[DFT (r2SCAN)] amorphous Ga-Zn oxide (Ga:Zn = 1:5), Zn atom (neighbours O at 1.91, 1.95 and 1.95 Å; nearest metal Zn at 2.77 Å; 3.96 Å from the defect) at an O vacancy holding one H (charge 0; as H on metal; the missing O was bonded to 4 Zn; nearest metals Zn at 1.8 Å, Zn at 1.8 Å, Zn at 2.2 Å, Zn at 2.7 Å and Zn at 3.3 Å) (remark: not checked against measurements; a learned potential made the glass; it may ionize in a larger cell; the isotropic part lacks core polarization; this form is never the stable one in HSE06): isotropic ⁶⁷Zn hyperfine coupling = 177 MHz, principal ⁶⁷Zn hyperfine value (smallest in size) = 167 MHz, principal ⁶⁷Zn hyperfine value (middle in size) = 168 MHz, principal ⁶⁷Zn hyperfine value (largest in size) = 197 MHz
[LAK on r²SCAN geometries] a-InGaZnO (In:Ga:Zn = 2:1:1), Zn atom (neighbours O at 1.92, 1.94, 1.96 and 2.12 Å; H at 1.73 Å; nearest metal In at 2.93 Å; 1.73 Å from the defect) at interstitial H (charge 0; as H on metal; nearest metals Zn at 1.7 Å, In at 2.5 Å, Ga at 2.6 Å, In at 2.7 Å and In at 2.7 Å) (remark: a learned potential made the glass; the isotropic part lacks core polarization; this form is never the stable one in HSE06): isotropic ⁶⁷Zn hyperfine coupling = -70.9 MHz, principal ⁶⁷Zn hyperfine value (smallest in size) = -56.1 MHz, principal ⁶⁷Zn hyperfine value (middle in size) = -61.1 MHz, principal ⁶⁷Zn hyperfine value (largest in size) = -95.3 MHz
[DFT (r2SCAN)] amorphous Ga-Zn-O with Ga:Zn = 1:1, Zn atom (neighbours O at 1.90, 1.91, 2.05 and 2.07 Å; nearest metal Ga at 2.81 Å; 2.26 Å from the defect) at an O vacancy (charge +1; the missing O was bonded to 1 Ga and 2 Zn; nearest metals Ga at 1.6 Å, Zn at 1.8 Å, Zn at 2.3 Å, Ga at 3.1 Å and Ga at 3.5 Å) (remark: not checked against measurements; a learned potential made the glass; the isotropic part lacks core polarization; this form is never the stable one in HSE06): isotropic ⁶⁷Zn hyperfine coupling = -11.0 MHz, principal ⁶⁷Zn hyperfine value (smallest in size) = -9.8 MHz, principal ⁶⁷Zn hyperfine value (middle in size) = -10.4 MHz, principal ⁶⁷Zn hyperfine value (largest in size) = -12.9 MHz
[HSE06 on r²SCAN geometries] a-InGaZnO (In:Ga:Zn = 1:3:6), Zn atom (neighbours O at 1.85, 1.91 and 2.02 Å; H at 1.76 Å; nearest metal Zn at 2.85 Å; 1.76 Å from the defect) at interstitial H (charge 0; as H on metal; nearest metals Zn at 1.8 Å, Zn at 1.8 Å, Ga at 2.4 Å, Ga at 2.7 Å and Zn at 3.0 Å) (remark: a learned potential made the glass; the structure isn't a minimum in HSE06; the isotropic part lacks core polarization; this form is never the stable one in HSE06): isotropic ⁶⁷Zn hyperfine coupling = -52.1 MHz, principal ⁶⁷Zn hyperfine value (smallest in size) = -34.7 MHz, principal ⁶⁷Zn hyperfine value (middle in size) = -55.3 MHz, principal ⁶⁷Zn hyperfine value (largest in size) = -66.4 MHz